Experimentally, CuInS2 (I-42d) at ambient pressure has a band gap of 1.53 eV (bulk). EV93 gives chalcopyrite CuInS2 (space group I-42d, no. 122) (at 1.5 GPa) a computed band gap of 0.60 eV.
TPSS predicts that KRuO3 (space group P2_1/m, no. 11) has a computed band gap of 0.00 eV.